Computed values

Crystal & Space group & Case & Method & Result \\
\hline
YCoGe$_2$ & Cmcm & (001) surface, slab thickness = 8.2 Å & DFT-r2SCAN & work function Φ 4.30 eV \\
In$_2$Te$_5$(II) & - & - & HSE06+D3(BJ) & calculated E$_{gap}$ 1.07 eV \\
TaNbW$_2$ & P4/mmm & (110) surface, slab thickness = 9.1 Å & DFT-r2SCAN & electronic density of states near the Fermi level (within about 0.2 eV) 0.801 states/eV per atom \\
Sc$_4$SiGe$_3$O$_{14}$ & R$\bar{3}$m & - & DFT-r2SCAN & directional harmonic mean hole mass ⟨1/m$_h$*⟩⁻¹ 1.727 m0; median optical excitation energy 8.883 eV \\
In$_2$S$_2$Se & I4$_1$md & P$_\text{S}$, 1-in-16 replacement & vdW-DF-C09 & total magnetization of the cell 1 Bohr magnetons; largest single-site spin moment (m$_{max}$) 0.595 Bohr magnetons \\
Sr2InSn & P21/m & (100) surface, 18.7 Å film & OFR2 & electronic density of states near the Fermi level (within about 0.2 eV) 0.568 states/eV per atom \\
Nb$_2$VO$_6$ & C2/m & - & LDA+U & magnetic moment per atom 0.33 Bohr magnetons per atom \\
FeTeS & P2/m & - & PBEsol+DMFT & maximum dynamically screened moment of a d shell in the paramagnetic state 0.614 Bohr magnetons; instantaneous d-shell moment (maximum over sites) 1.747 Bohr magnetons; quasiparticle mass enhancement 1.497 \\